BiSbTe3, freestanding sheet by GGA-PBEsol -> ionization potential (IP) 5.14 eV
VCrCl6, sheet, -1% uniaxial strain in its plane, at right angles to a shortest lattice vector by GGA-PBE -> ionization potential (IP) 6.04 eV
CaMg2I6, sheet by HSE -> ionization potential (IP) 7.00 eV
BiCl3, sheet, +0.8% uniaxial strain in its plane, at right angles to a shortest lattice vector by HSE -> ionization potential (IP) 8.54 eV